monoclinic Al2Te2S3 (No. 12) by MACE-MPA-0+D3(BJ) (machine-learned potential) => lowest q = 0 optical phonon frequency ν_opt (minus sign if imaginary) -35.73 cm⁻¹
tetragonal Zr-Au-In compound Zr4AuIn3 (No. 123) by PBEsol => lowest q = 0 optical phonon frequency ν_opt (minus sign if imaginary) 54.26 cm⁻¹
tetragonal Zr-Fe-Co compound Zr3Fe2Co (No. 123) by SevenNet-l3i5 (machine-learned potential) => lowest q = 0 optical phonon frequency ν_opt (minus sign if imaginary) 67.50 cm⁻¹
tetragonal Ag-Sn compound Ag5Sn4 (No. 139) by PET-OMAD-S (machine-learned potential) => lowest q = 0 optical phonon frequency ν_opt (minus sign if imaginary) 19.96 cm⁻¹
trigonal NbTa2SiC4 (No. 156) by HSE06 => lowest q = 0 optical phonon frequency ν_opt (minus sign if imaginary) 71.01 cm⁻¹
monoclinic gallium antimonate (No. 13) by PET-OMAD-S (machine-learned potential) => lowest q = 0 optical phonon frequency ν_opt (minus sign if imaginary) 154.8 cm⁻¹
rhombohedral InAlO3 (indium aluminum oxide) (No. 161), -1.5% biaxial strain in the (0001) plane, other dimensions held by r2SCAN => lowest q = 0 optical phonon frequency ν_opt (minus sign if imaginary) 155.1 cm⁻¹, ⟨ε_∞⟩ 3.796, directionally averaged long-wavelength refractive index 1.948, birefringence Δn (n_e − n_o) -0.053
cubic V-Cu compound VCu3 (No. 221) by HSE06 (remark: doubtful) => lowest q = 0 optical phonon frequency ν_opt (minus sign if imaginary) 150.5 cm⁻¹